DFT results

Calculations on the reaction [C11H19O2]* + Hf(NMe2)4 → NMe2* + [C11H19O2]Hf(NMe2)3 (Hf(NMe2)4 = tetrakis(dimethylamido)hafnium) at a full inhibitor layer of 2,2,6,6-tetramethyl-3,5-heptanedione (enol) (bound by Hthd + OH* → C11H19O2* + H2O; 1.4 per nm²) on non-crystalline SiO$_2$ with 4.1 surface OH groups per square nanometer (simulation cell cross-section 1.45 nm²) with rev-vdW-DF2//r2SCAN+rVV10 (remark: not checked against measurements; a higher saddle may lie on the way; one patch of a glass that a learned potential made; the reference layer relaxed to a lower form; the slab has a lower form) yield a transition-state energy referenced to the reactants at infinite separation of 2.54 eV and an activation barrier relative to the adsorbed state of 3.31 eV.